## BaTi8O16 (space group C2/c)
r²SCAN+U results
G-modulus: 43.2 GPa
Young's modulus of elasticity: 117 GPa
Poisson's ratio σ: 0.36
calculated density: 4.20 g/cm³
B: 128 GPa
universal anisotropy factor A_U: 6.1

## AgSe3 (space group I4/mmm)
DFT (r2SCAN) results
volume-normalised absorption cross-section of a small spherical particle in water over 400–700 nm: 17 μm²/μm³
volume-normalised absorption cross-section of a small spherical particle in water over 700–1350 nm: 0.71 μm²/μm³